Computed values

compound; space group; case; experiment; method; result
rock-salt BaS; -; uniaxially strained by -1% along [110]; unstrained BaS (NaCl structure, Fm-3m): band gap 3.81 eV (2 K, indirect, X-Gamma); GW (G0W0 from LDA); calculated E_gap 3.5 eV
WPBr; P6̄m2; -; -; PBE+D3(BJ); mean atomic volume 18 Å³ per atom
GaAl5As6; Pmm2; +1% uniaxial strain along [010]; -; DFT-PBEsol; calculated E_gap 1.3 eV
IrVSi₂; Pmc2₁; biaxially strained by -1% in the (001) plane; -; TPSS; calculated E_gap 0.0 eV